DFT results

crystal & space group & case & theory & remark & result \\
\hline
ordered Al$_{0.2}$Ga$_{0.8}$As & R3m & - & DFT (PBE) & - & theoretical density 4.767 g/cc; mean distance to the closest neighbouring atom 2.486 Å; a-axis lattice constant 4.063 Å; lattice parameter c 49.73 Å; average distance from the Al site to its 4 nearest neighbors 2.483 Å \\
VNbO4 & Pc & - & DFT (PBE) & - & net magnetization 0.33 μ_B/atom \\
Sc$_{3}$YN & Pm$\bar{3}$m & - & DFT (r2SCAN) & - & V/N 20.1 Å³ per atom \\
Li2TaNbO6 & R-3 & - & DFT (LDA) & - & c$_{13}$ 114.9 GPa; c$_{33}$ 299.0 GPa; c$_{44}$ 115.3 GPa; polycrystalline Poisson's ratio ν (Hill average) 0.235; longitudinal wave velocity of the polycrystalline aggregate 6.922 km/s; transverse elastic wave velocity in the polycrystal 4.072 km/s \\
Sr$_{2}$AlTaO$_{6}$ & P4/mmm & -1% axial strain in the [100] direction & DFT (PBEsol) & - & E$_{strain}$ 1.421 meV atom⁻¹; σ$_{uniaxial}$ (tensile > 0) -3.561 GPa \\
GeSi2O6 & C222 & at 9 GPa & rigid-ion Morse (force field) & - & V/N 14.0 Å³ per atom \\
Sn$_{6}$S & P$\bar{3}$1c & ε$_{biax}$ = +0.5% in the (0001) plane & rev-vdW-DF2 & - & out-of-plane strain normal to (0001) -0.427 % \\
In2PAs & R3m & -1.5% biaxial strain in the (0001) plane & DFT (PBEsol) & - & a-axis lattice constant 4.168 Å; lattice parameter c 83.70 Å; theoretical density 5.309 g/cc; mean distance to the closest neighbouring atom 2.560 Å; minimum first-shell coordination distance d$_{min}$ of P 2.543 Å; largest P–ligand distance in the first coordination shell 2.550 Å \\
Mn$_{2}$TiO$_{5}$ & Cmcm & - & PBE+U & - & V/N 11.9 Å³ per atom \\
In$_{2}$GaAs$_{2}$Sb & Imm2 & ε$_{biax}$ = -1.5% in the (001) plane & DFT (PBE) & - & a-axis lattice constant 4.306 Å; cell length b 4.328 Å; lattice parameter c 18.88 Å; theoretical density 5.391 g/cc; mean distance to the closest neighbouring atom 2.628 Å; minimum first-shell coordination distance d$_{min}$ of As 2.551 Å \\
Ba$_{2}$ZrNbO$_{6}$ & P4/mmm & relaxed from P4mm & DFT (PBE) & - & V/N 14.6 Å³ per atom \\
SrPbNd$_{4}$O$_{8}$ & Amm2 & - & DFT (r2SCAN) & doubtful & hole effective mass (harmonic mean over directions) 5.982 m₀ \\
CsRbSnI6 & F-43m & +2.25% uniaxial strain along [111], other dimensions held & hybrid DFT (HSE06) & - & calculated direct gap E$_{g}$,dir 0.771 eV \\
Mn2FeCo & P4mm & +0.75% biaxial strain in the (110) plane & DFT (PBE) & - & V/N 11.6 Å³ per atom \\
WSeTe & - & two-dimensional structure, uniaxially strained by +3% along a shortest lattice vector & DFT (PBE) & - & a-axis lattice constant 3.462 Å; cell length b 6.229 Å; mean distance to the closest neighbouring atom 2.641 Å; thickness t measured between outermost atomic centres 3.749 Å; minimum first-shell coordination distance d$_{min}$ of Te 2.845 Å; largest Te–ligand distance in the first coordination shell 2.852 Å \\
GaInO$_{3}$ & R$\bar{3}$ & - & DFT (r2SCAN) & - & E$_{form}$ -1.96 eV per atom \\